Calculated properties

Compound; Space group; Case; Functional; Remark; Result
cubic diamond (carbon); -; tin-vacancy complex, charge -1, spin 1/2, about C2h symmetry, nucleus: C with 4 C at 1.54 to 1.55 Å, 2.41 Å from the atom with the most spin, mean of 4 alike; r²SCAN on HSE06 geometries; in a test radical the isotropic part was over 25% off the all-electron value; "isotropic ¹³C hyperfine coupling a 11.8 MHz; axial ¹³C hyperfine coupling b (A∥ = a + 2b) 1.89 MHz"
GaSb (F-43m) with Si on 3.12% of the Ga sites (5.5×10²⁰ cm⁻³); -; periodic array of neutral dopants, at the undoped r2SCAN+rVV10 lattice, no spin-orbit coupling; TASK on r²SCAN geometries; "the same calculation in HSE06 missed its lab check; the sampled k-points may miss some valleys"; "Fermi level above the valence band edge 1.368 eV; rise of the absorption edge 0.537 eV; optical effective mass of the electrons 0.179 m_e; unscreened plasma energy 2.06 eV"
planar-constrained hexagonal h-AlN with 12.5% of the cations replaced by Ga and 12.5% by La; -; stress-free, one quasi-random Al36Ga6La6N48 cell; r2SCAN; not checked against measurements; "lattice constant a 3.400 Å; lattice constant c 4.533 Å"
N/Mo(110) at a coverage of 1.2 atoms/nm²; -; recoil ejection of N from the surface, kick along the outward normal to the N atom, which has 4 N-Mo bonds to the surface and is outermost, 0.84 nm² cell at 0 K; r²SCAN molecular dynamics; not checked against measurements; "outward kinetic energy left to the N once it has escaped (estimated after a recoil of 6.955 eV) 0.16 eV; outward kinetic energy left to the N once it has escaped (estimated after a recoil of 9.526 eV) 2.83 eV"
As on Ga's site with added H near the interface of Al2O3 on As-terminated In0.5Ga0.5As(001); -; 2.3 Å into the In0.5Ga0.5As from interface 1, the upper As-terminated (001) face of In0.5Ga0.5As against Al2O3; HSE06; "one site in one model; not checked against measurements"; "binding energy (positive if bound) relative to interstitial H 9.1 Å into the In0.5Ga0.5As (Fermi level at the VBM of In0.5Ga0.5As) 0.85 eV; binding energy (positive if bound) relative to interstitial H 9.1 Å into the In0.5Ga0.5As (Fermi level at mid-gap of In0.5Ga0.5As) 1.06 eV; binding energy (positive if bound) relative to interstitial H 9.1 Å into the In0.5Ga0.5As (Fermi level at the CBM of In0.5Ga0.5As) 1.06 eV"
elemental silicon (Si); -; substitutional aluminum neighboring substitutional aluminum, net spin 0 μB at charge 0 and 1 μB at charge -1; DD-r²SCAN; -; "mass-weighted displacement ΔQ between the charge states (0/-1) 1.41 amu^½ Å; largest displacement of an atom between the charge states (0/-1) 0.15 Å"
hafnium zirconate (HfZrO₄); P2₁; gold dopant on a hafnium site, an ordered alloy; HSE06; -; "highest stable charge 1 e; lowest stable charge -3 e"
layered hexagonal (held flat) BeO with Zn on 8.33% of the cation sites; -; stress-free, one quasi-random Be44Zn4O48 cell; r²SCAN+rVV10; -; "effective coordination number of Be 3.0; mean bond length of Be 1.560 Å; effective coordination number of Zn 3.1; mean bond length of Zn 1.841 Å; effective coordination number of O 2.8; mean bond length of O 1.563 Å"
low-cristobalite SiO₂(101) carrying 4.9 single silanol (≡Si–OH) sites per nm²; -; etch step (*NH)SiF2(CH3) + HF(g) + NH3(g) → *NH2 + NH3(g) + SiF3(CH3)(g) (HF breaking the last Si-N back bond, with NH3 as the proton's relay), 1.63 nm² cell; r²SCAN+rVV10; "this method missed its lab check on barriers; a lower path may exist"; "transition-state energy (relative to the separated reactants) -1.16 eV; reverse barrier (from an intermediate) 0.30 eV"
polar orthorhombic (Pca21) HfO2 with Y on 12.5% of the cation sites and compensating vacancies on 3.12% of the O sites; -; (111) film at -2% biaxial strain, one quasi-random Hf28Y4O62 cell; r²SCAN+rVV10; -; "mean Born effective charge of Y 3.94 e; mean Born effective charge of Hf 5.13 e; mean Born effective charge of O -2.57 e"
surface reaction Ir(hfac)(CO)₂* -> Ir(CF₃C(O)CC(CF₃)O)(CO)₂* + H* over the (111) facet of Ir precovered with 23.0 B per nm²; -; 1.61 nm² cell, hfac: hexafluoroacetylacetonate; optB88-vdW//rev-vdW-DF2; "the same calculation in rev-vdW-DF2 missed its lab check on clean surfaces' barriers; the surface itself rearranges; the layer rearranges into a higher form than its reference, and a lower one may exist; the layer has a lower arrangement that the search missed; the search may have missed a lower arrangement of the layer"; activation barrier from the adsorbed reactant 2.09 eV
amorphous InGaZnO4 of low density (4.75 g/cm³); -; "O atom (neighbours Zn at 1.89 Å (which has 3 O), Zn at 1.96 Å (4 O), Zn at 2.00 Å (4 O), Zn at 2.04 Å (4 O); 2.74 Å from the defect) at an O vacancy (charge +2; the missing O was bonded to 1 In and 3 Zn; nearest metals Zn at 2.0 Å, Zn at 2.5 Å, In at 2.5 Å, Zn at 2.9 Å and Zn at 3.2 Å), 1 eV broadening, energy scale calibrated to ZnO's measured peak"; r²SCAN with half a core hole; "not checked against measurements; a learned potential made the glass"; "peak cross-section of the O K-edge absorption (1st of 3 peaks) 0.92 Mb; peak cross-section of the O K-edge absorption (2nd of 3 peaks) 1.11 Mb; peak cross-section of the O K-edge absorption (3rd of 3 peaks) 0.48 Mb"
wurtzite Al₀.₆₇Sc₀.₃₃N(0001) thin-film capacitor with its top and bottom Mo(110) electrodes shorted together; -; 8 cation planes thick, ordered alloy with zigzag chains of the rarer cation, bcc Mo strained to fit the film, abrupt single-domain model, polarized from bottom to top, with one N vacancy in the layer of cation plane 6 from the bottom, one per 83 Å², neutral cell, planes counted from the interface that the polarization points away from; r²SCAN+rVV10; not checked against measurements; "out-of-plane polar cation-anion offset in cation plane 1 0.52 Å; out-of-plane polar cation-anion offset in cation plane 2 0.48 Å; out-of-plane polar cation-anion offset in cation plane 3 0.49 Å; out-of-plane polar cation-anion offset in cation plane 4 0.49 Å; out-of-plane polar cation-anion offset in cation plane 5 0.49 Å; out-of-plane polar cation-anion offset in cation plane 6 0.53 Å"
TaN; P-62m; interstitial C, most stable site, C taken from diamond; r²SCAN+rVV10 on rescaled r²SCAN geometries; "not checked against measurements; the lowest interstitial has a host atom off its site, which may take a high barrier to reach; in the undisturbed crystal it would dissolve less, bind to vacancies much more strongly and perhaps move faster"; solution energy (without zero-point energy) 1.99 eV
amorphous indium gallium oxide with an atomic In:Ga ratio of 1:2; -; "In atom (bonded to 4 O; to 5 O without the defect; 2.51 Å from the defect) at an O vacancy (charge +2; the missing O was bonded to 1 In and 2 Ga; nearest metals Ga at 2.4 Å, In at 2.5 Å, Ga at 2.5 Å, In at 3.1 Å and Ga at 3.6 Å)"; LAK on r²SCAN geometries; "such values missed their lab check, which had only other elements; a learned potential made the glass; includes a lasting rearrangement of the glass"; quadrupole coupling C_Q of ¹¹⁵In -357 MHz
reaction Al(CH2CHCH2)(N(CH3)2)2* → Al(N(CH3)2)2* + CH2CHCH2* on Al-terminated Ni2Al3(10-11); -; -; r²SCAN+rVV10//rev-vdW-DF2; this method puts whole depositions too far uphill; reaction energy (each species adsorbed separately) -0.37 eV
vertically stacked bilayer of SnSSe over ZrSe₂ (SnSSe ordered Se-Sn-S from below) at the midway point between AbC AbC and AbC BcA stacking; -; sites lettered from the bottom, anions in capitals, strained to a common lattice; rev-vdW-DF2; not checked against measurements; electrostatic potential step (vacuum above minus below) -334.6 mV
4H-carborundum; P6₃mc; silicon self-interstitial, 4H polytype, charge +1, spin 1/2, about C1 symmetry, nucleus: Si with 4 C at 1.82 to 2.03 Å and 1 Si at 2.35 Å, 3.43 Å from the atom with the most spin; HSE06; "this charge is never the stable one; probably depends on the cell's size; sensitive to the k-mesh"; "net spin on the atom (in its Voronoi cell) 0.067 electrons; net s spin on the atom (in its PAW sphere) 0.005 electrons; net p spin on the atom (in its PAW sphere) 0.018 electrons; net d spin on the atom (in its PAW sphere) 0.007 electrons"
thermal ALD of W on W(110) using WCl₆ and (CH₃)₃CNH₂; -; doses: 10 Pa for 2 s then 100 Pa for 10 s, with 5 s purges; a mean-field microkinetic model on r²SCAN+rVV10//rev-vdW-DF2 (worse than guessing on published processes); "this model missed its lab check; no growth of W; that may be false, as this functional puts deposition too far uphill"; net W growth per cycle (400 °C) 0.00 atoms/nm²
near-interfacial In_i defect in an a-HfO₂/a-In₃GaZn₂O₈ stack; -; 0.5 Å into the amorphous HfO2 from interface 1, bonded to 5 O at charge +3, bonded to 5 O + 1 Zn at charge +1, Fermi level at the VBM of amorphous In3GaZn2O8, against tetragonal In; HISS; "one site in one model; includes a wider rearrangement of the stack; the defect moves or rebonds away from this site; a hybrid's energy for a metal is a doubtful reference; not checked against measurements"; "formation energy (charge +3) -6.47 eV; formation energy (charge +2) -2.56 eV"
amorphous gallium zinc oxide with an atomic Ga:Zn ratio of 5:1; -; "Ga atom (bonded to 5 O; 3.55 Å from the defect) at an O vacancy (charge +2; the missing O was bonded to 3 Ga; nearest metals Ga at 1.8 Å, Ga at 2.0 Å, Ga at 2.4 Å, Ga at 3.2 Å and Ga at 3.2 Å)"; HSE06 on r²SCAN geometries; "such values missed their lab check; a learned potential made the glass; the sign means little, as η is near 1"; quadrupole coupling C_Q of ⁷¹Ga -16.5 MHz
subsurface interstitial O under the Al-terminated NiAl(100) surface; -; the most weakly bound atom of an adsorbed layer of 4.5 O atoms/nm² (3 per cell), with the others left on the surface, most stable site 2.15 to 4.3 Å deep; RPBE on rescaled rev-vdW-DF2 geometries; "the same calculation in rev-vdW-DF2 missed its lab check on pure metals; the layer reconstructs the surface, and other reconstructions may be lower; metastable, as a structure with a displaced host atom lies lower"; energy relative to O on the surface 3.09 eV
hydrogen-terminated germanium (111) surface with a single hydrogen atom on every outermost germanium atom; -; ordered monolayer of the alkyne C6H10 (Ge-H* + R-C≡CH → Ge-CH=CHR*, R = butyl), 4.81 molecules per nm², 2 per cell; r²SCAN+rVV10 on rev-vdW-DF2 geometries; "this kind of calculation missed its lab check; such changes were mostly too negative"; change in work function on coating (the step in the vacuum level, with no band bending) -1.09 eV
*Si₂H₆ → *SiH₃SiH₂ + *H on the Si/Ti-terminated Ti₅Si₃(0001) facet; -; -; harmonic transition-state theory on r²SCAN+rVV10//rev-vdW-DF2; "the same calculation in rev-vdW-DF2 missed its lab check on barriers; run without spin, with rev-vdW-DF2's change with spin added; the program warned about an electronic state; the barrier may be too low, as DFT didn't follow the whole path; it probably has a faster way to split"; "log10 of the forward rate constant in s⁻¹ (200 °C) 10.1; log10 of the forward rate constant in s⁻¹ (300 °C) 10.6; log10 of the forward rate constant in s⁻¹ (400 °C) 11.0; log10 of the backward rate constant in s⁻¹ (300 °C, per site at unit coverages) -1.5; log10 of the reaction probability per collision from the gas (300 °C) 0.0"
α-aluminium oxide; -; mercury dopant on an aluminum site, charge +1, spin 1, about C3 symmetry, nucleus: O with 3 Al at 1.84 to 1.97 Å and 1 Hg at 2.06 Å, 2.06 Å from the atom with the most spin, mean of 3 alike; HSE06; -; "principal ¹⁷O hyperfine value (smallest in size) 1.06 MHz; principal ¹⁷O hyperfine value (middle in size) 1.18 MHz; principal ¹⁷O hyperfine value (largest in size) -57.6 MHz; core-polarization part of the isotropic ¹⁷O hyperfine coupling 16.1 MHz"
amorphous In-Ga-Zn oxide (In:Ga:Zn = 3:1:1); -; "Ga atom (bonded to 4 O; 2.77 Å from the defect) at interstitial H (charge -1; as H on metal; nearest metals In at 1.9 Å, In at 2.2 Å, Ga at 2.8 Å, Zn at 2.9 Å and In at 2.9 Å)"; LAK on r²SCAN geometries; "such values missed their lab check; a learned potential made the glass; usually not the lowest form at this charge; the sign means little, as η is near 1"; quadrupole coupling C_Q of ⁷¹Ga -17.0 MHz
(001) facet of monoclinic HfO₂ hydroxylated to 7.6 bridging OH sites per nm²; -; "band of the antisymmetric Hf-O stretch of OH bonded to two Hf (mixed with the symmetric Hf-O stretch of OH bonded to two Hf; 2 modes per cell) at the reacting site before the step O-H* + HfCl4 → O-HfCl3* + HCl, 1.1 nm² cell"; PBEsol; "not checked against measurements; less sure, as it couples to atoms that were held; rough, from few k-points"; infrared intensity (per cell, summed over both in-plane directions) 370 km/mol
hafnium metal (Hf); P6₃/mmc; Ga substituting for Hf at the I2 intrinsic stacking fault on (0001); r2SCAN; -; "distance from Ga to its nearest atom (on the site nearest the fault plane) 3.098 Å; distance from Ga to its nearest atom (far from the fault) 3.075 Å; relaxation volume (far from the fault) -8.4 Å³"
tetragonal HfO₂:Sn (P42/nmc, Sn at 6.25% of cations); -; clamped to the polar phase's (111) plane at 0% biaxial strain, in its own lowest orientation, one quasi-random Hf30Sn2O64 cell; HSE06 on r²SCAN+rVV10 geometries; not checked against measurements; "highest filled level relative to the polar Pca21 film's (aligned at the anions) -0.11 eV; lowest empty level relative to the polar Pca21 film's (aligned at the anions) 0.25 eV"
bare (101̄0) face of beta-Si₃N₄; -; N atom (bonded to 3 H, and to Si of the surface) of intact adsorbed NH3, coverage 0.76 per nm²; PBEsol ΔSCF on r²SCAN+rVV10 geometries; not checked against measurements; core-level N 1s binding-energy shift (relative to N bonded to 3 H in gaseous NH3) 3.38 eV
gaseous CoO2; -; name: cobalt dioxide; binary-encounter-Bethe (BEB) theory on G0W0 levels//ωB97X-D3(BJ); "not checked against measurements; a ground state's spin is unsure; spin-contaminated"; "total electron-impact ionization cross section at 12 eV 0.0368 Å²; total electron-impact ionization cross section at 15 eV 0.632 Å²; total electron-impact ionization cross section at 20 eV 1.90 Å²; total electron-impact ionization cross section at 30 eV 3.71 Å²; total electron-impact ionization cross section at 50 eV 5.58 Å²; total electron-impact ionization cross section at 70 eV 6.29 Å²"
aqueous cleavage of the Zn-O bond of Zn(OH)(H2O)2-OZn(OH)(H2O)2 (a cluster model of an oxide of In, Ga, Zn or Sn, such as IGZO or ITO) by acid hydrolysis with H3O⁺; -; 3 further explicit waters, etchant at 1 mol/L, hydrolysis; ωB97M-V/C-PCM//B3LYP-D4; "this method missed its lab check; the change with temperature is unreliable; the metal has fewer neighbors than in many solids, so may react far more easily than its film; the metal may hold too few waters; ωB97M-V's barriers on metals are below measured ones; forms with a further bridge, which can be much lower, were left out"; "log10 of the Eyring rate per bond in s⁻¹ (80 °C, 1 mol/L of etchant) 7.8; log10 of the Eyring rate per bond in s⁻¹ (160 °C, 1 mol/L of etchant) 8.4"